Calculated properties

| formula | space group | case | functional | remark | result |
|---|---|---|---|---|---|
| MoTiW2Se8 | #8 | Nb(W) (site 2 of 2), sublattice concentration 1/4 | r²SCAN+D3(BJ) | - | a-axis length 26.32 Å; cell length b 3.353 Å; lattice parameter c 5.852 Å; average nearest-neighbor distance at the 6-coordinate dopant site 2.570 Å; volumetric strain based on volume per atom 0.949 % |
| Co2FeNb3Ti6 | #65 | - | DFT-r2SCAN | - | total magnetic moment per atom 0.17 μ_B/atom |
| Lu2Ba2O5 | #46 | neutral Li(i), 36-atom host supercell | DFT-HSE06 | - | calculated width of the largest electronic gap close to EF 2.485 eV; calculated energy separation between the highest filled and lowest empty states 0.751 eV; total spin moment ms of the cell 1 μ_B; max. atomic spin moment ms 0.022 μ_B |
| Mn4MoTi | #216 | neutral Ti(Mo), 24-atom host supercell | DFT-PBEsol | - | mean density of states in a window of roughly ±0.4 eV centred on EF 1.434 states/eV per atom |
| BiNbO4 | Cmc21 | (110) surface, 3.8 Å film | DFT-PBEsol | - | electron affinity χ 3.89 eV |
| 2H-tantalum disulfide | #194 | Pb(Ta), sublattice concentration 1/8 | r²SCAN+D3(BJ) | - | substitution energy 5.25 eV |
| In4Au3Sb2 | #156 | Zn(Au) (next to 7 In and 1 Sb), sublattice concentration 1/12 | BEEF-vdW | doubtful: it includes the strain energy of another functional's geometry | substitution energy 0.63 eV |
| NiAu6Cu5 | Immm | (001) surface, 6.0 Å film | DFT (LDA) | - | calculated E_gap 0.00 eV |